[GGA-PBEsol] InHgAgS3 (space group Cm): wavenumber of the lowest-lying optical phonon at the Brillouin zone centre (negative if imaginary) = 25.55 cm^-1
[HSE06 hybrid DFT] Mn7Pd (space group Im-3m): wavenumber of the lowest-lying optical phonon at the Brillouin zone centre (negative if imaginary) = -30.02 cm^-1
[r2SCAN meta-GGA] hexagonal YSi2, [0001]–[1-100] shear strain: +2.4%: wavenumber of the lowest-lying optical phonon at the Brillouin zone centre (negative if imaginary) = 134.4 cm^-1
[PET-OMAD-S+D3(BJ) (machine-learned potential)] As4S3O (space group P1): wavenumber of the lowest-lying optical phonon at the Brillouin zone centre (negative if imaginary) = 43.28 cm^-1